First-principles data

At the DFT (r2SCAN) level, orthorhombic CaCdPd (010) in Pnma, No. 62 (8.6 Å thick) shows an average distance from each atom to its closest neighbor of 2.805 Å, a slab thickness d between the centres of the outermost atoms of 6.569 Å and a shortest interatomic distance d_min of 2.724 Å. According to LAK, K2Rh2SeS3 in Cm (remark: doubtful: it includes the strain energy of another functional's geometry) has a formation enthalpy of -0.9 eV per atom. At the r²SCAN+rVV10 level, rhombohedral CHfSZr (11-20) in R3m, No. 160 (6.7 Å thick) shows an electron work function of 3.6 eV. According to PET-OMAD-S (machine-learned potential), a neutral La-on-Cu antisite defect (La_Cu) (4-fold site) in tetragonal AgAl4Cu3La2 in P-4m2, No. 115 (30-atom supercell, referenced to the pure elements) has an energy of formation of 0.5 eV. According to hybrid DFT (HSE06), Cd6TeSe5 in P1 (remark: doubtful: it includes the strain energy of another functional's geometry) has a formation enthalpy of -0.6 eV per atom. At the BLYP level, the (110) surface of Sr2OsH6 in Fm-3m (10.7 Å film) shows an IP of 3.4 eV. According to hybrid DFT (HSE06), trigonal As5Cu3La3Mg3P in P31m, No. 157 has a hole conductivity effective mass (directional harmonic mean) of 0.312 m_e and a mixing enthalpy with respect to P3m1 MgLaCuP2 and P3m1 MgLaCuAs2 of 4.431 meV per atom. At the MS1 level, rhombohedral BaISbSr in R3m, No. 160 shows a hole conductivity effective mass (directional harmonic mean) of 0.710 m_e. According to hybrid DFT (HSE06), a neutral C interstitial in Ti3Ta2Ge3 in P63/mcm (32-atom cell, from the pure elements) (remark: doubtful: it includes the strain energy of another functional's geometry) has an energy of formation of -2.4 eV. At the DFT (r2SCAN) level, Ga substituting for Zn in BaSr4Zn in P4/mmm (1 in 4) shows a length of lattice vector a of 4.059 Å, a c of 17.52 Å, a mean dopant–neighbour distance over the 8 closest atoms of 3.391 Å and an atomic volume change ΔΩ/Ω0 of 0.036 %. According to optB88-vdW, O-site Se (Se_O) in hexagonal OZr3 in P6322, No. 182 (1-in-6 replacement) has a density of states within about 0.4 eV of the Fermi energy of 0.741 states/eV per atom. At the DFT (r2SCAN) level, cubic NNa3 in Pm-3m, No. 221 shows a density of states within about 0.4 eV of the Fermi energy of 0.647 states/eV per atom.